DFT results

The C_{O} defect in cubic copper oxide Cu2O (Pn-3m, #224) was studied in r²SCAN with HSE06 band edges (remark: spin-orbit coupling matters here, and is left out; a charge may not be stable; the carriers probably lie mostly on the host's atoms), where its trap level Et − Ev (2+/+) equals 0.38 eV, its trap depth Ec − Et (2+/+) equals 1.66 eV, its trap level Et − Ev (+/0) equals 0.53 eV, its trap depth Ec − Et (+/0) equals 1.51 eV, its trap level Et − Ev (-/2-) equals 1.94 eV and its trap depth Ec − Et (-/2-) equals 0.09 eV.
The N_{i} defect in bixbyite In2O3 (Ia-3, #206) was studied in HSE06 (remark: a lower state may be missing; a charge may not be stable; the host's gap may be too narrow; this method missed its lab check), where its trap level Et − Ev (2+/+) equals 2.08 eV, its trap depth Ec − Et (2+/+) equals 0.53 eV, its trap level Et − Ev (+/0) equals 2.21 eV and its trap depth Ec − Et (+/0) equals 0.39 eV.
Interstitial Pd in anatase TiO2 (I41/amd) was studied in DD-RSH-CAM (remark: a lower state may be missing; less sure for a partly filled d or f shell; this method missed its lab check), where its trap level Et − Ev (4+/2+) equals 1.73 eV, its trap depth Ec − Et (4+/2+) equals 2.93 eV, its trap level Et − Ev (2+/+) equals 3.55 eV, its trap depth Ec − Et (2+/+) equals 1.11 eV, its trap level Et − Ev (+/0) equals 4.42 eV and its trap depth Ec − Et (+/0) equals 0.24 eV.
Within r²SCAN with HSE06 band edges + a polaron self-interaction correction, the Zn_{Al} defect in aluminum arsenide AlAs (remark: may be too deep; this method missed its lab check) is found to have a trap level Et − Ev (0/-) of 0.36 eV and a trap depth Ec − Et (0/-) of 1.73 eV.
Within DD-r²SCAN, the B_{i} defect in Si (spin state with total moment 1 μB for defect charge 0 and 0 μB for defect charge -1) (remark: one charge is never the lowest (negative U)) is found to have a trap level Et − Ev (0/-) of 0.81 eV and a trap depth Ec − Et (0/-) of 0.34 eV. In experiments on Si (Fd-3m), the defect level below the conduction band is 0.37 eV (single crystal, for B, acceptor, (-/0), interstitial boron, negative-U centre, electron-irradiated, DLTS and ESR) and the defect level below the conduction band is 0.45 eV (for B, interstitial, acceptor, (0/-), negative U).
F_{i}-F_{i} in gallium nitride GaN (most favourable atomic arrangement for each defect charge) was studied in DD-r²SCAN (remark: not checked against measurements), where its trap level Et − Ev (-/2-) equals 2.44 eV, its pressure derivative of the (-1/-2) level position above the valence-band maximum equals 8 meV/GPa and its pressure coefficient of the depth of the (-1/-2) charge transition level below the conduction band edge equals 30 meV/GPa.
Within G0W0@r²SCAN + r²SCAN relaxation energies, the Au_{i} defect in orthorhombic hafnium oxide HfO2 (Pca21, #29) (remark: a lower state may be missing; spin-orbit coupling matters here, and is left out; less sure for a partly filled d or f shell; the carriers may be the host's own; an unsure finite-size correction; a charge may not be stable; the host's gap may be too narrow; not converged with the cell's size; not checked against measurements) is found to have a trap level Et − Ev (4+/3+) of 0.05 eV.
Within rev-vdW-DF2, substitutional defect Ir_Pt in an unsupported 1T-PtS2 sheet one monolayer thick (remark: such values missed their lab check) is found to have a trap level Et − Ev (+/0) of -0.17 eV, a trap depth Ec − Et (+/0) of 1.93 eV, a (+1/0) charge transition level relative to the vacuum level of -6.73 eV, a trap level Et − Ev (0/-) of 0.82 eV, a trap depth Ec − Et (0/-) of 0.94 eV and a (0/-1) charge transition level relative to the vacuum level of -5.75 eV.
Within HSE06 + a hydrogenic model with r²SCAN's band mass, As on Cd's site in wurtzite CdSe (P63mc) (remark: spin-orbit coupling matters here, and is left out) is found to have a trap level Et − Ev (+/0) of 1.57 eV and a trap depth Ec − Et (+/0) of 0.02 eV.
Within DD-RSH-CAM + a hydrogenic model with r²SCAN's band mass, the Al_{Si} defect in β-SiC (remark: this method missed its lab check) is found to have a trap level Et − Ev (0/-) of 0.18 eV and a trap depth Ec − Et (0/-) of 2.26 eV. Experiment gives SiC (3C, F-43m) a defect level above the valence band of 250 meV (for Al, acceptor, Si site). Experiment gives SiC (β, F-43m) a defect level above the valence band of 200 meV (for Al, acceptor).
The C_{B} defect in monoclinic Al7BN8 (Cm, #8) (alloy with ordered site occupancies) was studied in DD-RSH-CAM (remark: this method missed its lab check), where its trap level Et − Ev (+/0) equals 3.74 eV, its trap depth Ec − Et (+/0) equals 2.18 eV, its trap level Et − Ev (0/-) equals 4.60 eV and its trap depth Ec − Et (0/-) equals 1.31 eV.
Within HISS, the Au_{Ge} defect in Ge (spin state with total moment 0 μB for defect charge +1 and 1 μB for defect charge 0) (remark: the spin is unsure; this method missed its lab check) is found to have a trap level Et − Ev (+/0) of 0.13 eV and a trap depth Ec − Et (+/0) of 0.94 eV. As measured, Ge (Fd-3m) has a defect level above the valence band of 0.044 eV (for Au, substitutional, donor, +/0 transition, DLTS) and a defect level below the conduction band of 0.7 eV (for Au, donor).
Ca on Sn's site in Zn2SnO4 (P4122) was studied in r²SCAN with HSE06 band edges (remark: the host's gap may be too narrow; the carriers probably lie mostly on the host's atoms), where its trap level Et − Ev (-/2-) equals 1.67 eV and its trap depth Ec − Et (-/2-) equals 1.60 eV.
Within r2SCAN, the Fe_{i} defect in beta-Si3N4 (spin state with total moment 2 μB for defect charge -2 and 1 μB for defect charge -3) (remark: the same atoms are lower as another defect; may be a broken-symmetry spin state; this method missed its lab check) is found to have a trap level Et − Ev (2-/3-) of 4.85 eV and a trap depth Ec − Et (2-/3-) of 0.14 eV.
Within r²SCAN+rVV10 + SOC, vanadium on Mo's site beside a vacancy of Se in free-standing monolayer 2H-MoSe2 (remark: such values missed their lab check) is found to have a trap level Et − Ev (+/0) of -0.25 eV, a trap depth Ec − Et (+/0) of 1.71 eV, a (+1/0) charge transition level relative to the vacuum level of -5.73 eV, a trap level Et − Ev (0/-) of 0.55 eV, a trap depth Ec − Et (0/-) of 0.92 eV and a (0/-1) charge transition level relative to the vacuum level of -4.93 eV.
Ge on Ga's site next to interstitial O in beta-Ga2O3 (C2/m) (in its lowest form at each charge) was studied in DD-r²SCAN (remark: the pair may not be bound; its two charges lie on unlike sites or axes; not checked against measurements), where its trap level Et − Ev (2+/+) equals 1.87 eV, its pressure derivative of the (+2/+1) level position above the valence-band maximum equals -11 meV/GPa and its pressure coefficient of the depth of the (+2/+1) charge transition level below the conduction band edge equals 56 meV/GPa.
Within HSE06, freestanding monolayer 2H-WSe2 with NO at the Se site (remark: such values missed their lab check) is found to have a trap level Et − Ev (0/-) of 1.16 eV, a trap depth Ec − Et (0/-) of 0.91 eV and a (0/-1) charge transition level relative to the vacuum level of -4.31 eV.
Within HSE06, the C_{i} defect in cubic Y2O3 (remark: a lower state may be missing; the host's gap may be too narrow; this method missed its lab check) is found to have a trap level Et − Ev (4+/2+) of 2.50 eV, a trap depth Ec − Et (4+/2+) of 3.16 eV, a trap level Et − Ev (2+/+) of 3.23 eV, a trap depth Ec − Et (2+/+) of 2.43 eV, a trap level Et − Ev (-/2-) of 4.73 eV and a trap depth Ec − Et (-/2-) of 0.92 eV.
Al on Ge's site in zinc-blende GeSi (F-43m) was studied in r²SCAN with HSE06 band edges + a hydrogenic model with r²SCAN's band mass (remark: this method missed its lab check), where its trap level Et − Ev (0/-) equals 0.03 eV and its trap depth Ec − Et (0/-) equals 1.06 eV.
The Sb_{Zn} defect in zinc selenide ZnSe was studied in G0W0@r²SCAN + r²SCAN relaxation energies (remark: the host's gap may be too narrow; not converged with the cell's size; not checked against measurements), where its trap level Et − Ev (2+/+) equals 0.52 eV and its trap level Et − Ev (+/0) equals 2.07 eV.
Within r2SCAN, an extra Ga atom in organosilicate glass (SiCOH) with two methyl groups to three Si (mean over cells' lowest sites) (remark: not checked against measurements; the glass is a bond-switching model; inside a band) is found to have a trap level Et − Ev (2+/+) of -0.31 eV.
Within DD-r²SCAN, the H_{i} defect in monoclinic ZrO2 (most favourable atomic arrangement for each defect charge) (remark: not checked against measurements) is found to have a trap level Et − Ev (+/-) of 4.41 eV, a pressure derivative of the (+1/-1) level position above the valence-band maximum of 16 meV/GPa and a pressure coefficient of the depth of the (+1/-1) charge transition level below the conduction band edge of -15 meV/GPa.
Co interstitial in a-TiO2 (energetically preferred site of each cell, arithmetic mean over cells) was studied in HSE06 on r²SCAN geometries (remark: not checked against measurements; a learned potential made the glass), where its trap level Et − Ev (3+/2+) equals 1.46 eV.
The Ge_{Hf} defect in orthorhombic ordered Hf0.5Zr0.5O2 (Cmmm, #65) was studied in HSE06 (remark: the host's gap may be too narrow), where its trap level Et − Ev (0/2-) equals 3.91 eV and its trap depth Ec − Et (0/2-) equals 1.41 eV.
The Sn_{Zn} defect in zinc oxide ZnO (most favourable atomic arrangement for each defect charge) was studied in DD-r²SCAN (remark: not checked against measurements), where its trap level Et − Ev (2+/+) equals 2.62 eV, its pressure derivative of the (+2/+1) level position above the valence-band maximum equals 5 meV/GPa and its pressure coefficient of the depth of the (+2/+1) charge transition level below the conduction band edge equals 11 meV/GPa.
an extra Al atom in hydrogenated amorphous silicon nitride (SiN:H) with 20% H (mean over cells' lowest sites) was studied in PBEsol on r²SCAN geometries (remark: not checked against measurements; the glass is a bond-switching model; an electronic state is unsure; charge or spin leaves the guest in some cells; the guest binds to a flaw of the glass in some cells), where its trap level Et − Ev (+/0) equals 2.84 eV.
Within r²SCAN+rVV10, free-standing single layer of 1T-PtSe2 with one adsorbed sodium atom (remark: depends on the cell's size; such values missed their lab check) is found to have a trap level Et − Ev (+/0) of 1.12 eV, a trap depth Ec − Et (+/0) of 0.46 eV, a (+1/0) charge transition level relative to the vacuum level of -4.83 eV, a trap level Et − Ev (0/-) of 1.85 eV, a trap depth Ec − Et (0/-) of -0.28 eV and a (0/-1) charge transition level relative to the vacuum level of -4.10 eV.
Within r2SCAN, the Rh_{i} defect in alpha-Al2O3 (R-3c, #167) (total magnetic moment 0 μB for q = +3 and 1 μB for q = +2, metastable configuration at q = +3) (remark: this method missed its lab check) is found to have a trap level Et − Ev (3+/2+) of 2.51 eV and a trap depth Ec − Et (3+/2+) of 4.64 eV.
Within G0W0@r²SCAN + r²SCAN relaxation energies, the Cr_{Ti} defect in cubic TiSrO3 (Pm-3m, #221) (remark: less sure for a partly filled d or f shell; the host's gap is unsure; not converged with the cell's size; not checked against measurements) is found to have a trap level Et − Ev (2+/+) of 0.86 eV.
Cu interstitial in a-HfO2 (energetically preferred site of each cell, arithmetic mean over cells) was studied in r²SCAN+rVV10 on r²SCAN geometries (remark: not checked against measurements; a learned potential made the glass; charge or spin leaves the guest in some cells), where its trap level Et − Ev (+/-) equals 3.40 eV.
P_S defect in a free-standing 2H-WS2 monolayer was studied in rev-vdW-DF2 (remark: such values missed their lab check), where its trap level Et − Ev (0/-) equals 0.48 eV, its trap depth Ec − Et (0/-) equals 1.39 eV and its (0/-1) charge transition level relative to the vacuum level equals -5.45 eV.
The N_{O} defect in monoclinic indium gallium zinc oxide InGaZnO4 (P2/m, #10) (no cation disorder, lowest-energy defect geometry at each charge) was studied in HSE06 (remark: not checked against measurements), where its trap level Et − Ev (0/-) equals 2.16 eV, its pressure derivative of the (0/-1) level position above the valence-band maximum equals -8 meV/GPa and its pressure coefficient of the depth of the (0/-1) charge transition level below the conduction band edge equals 31 meV/GPa.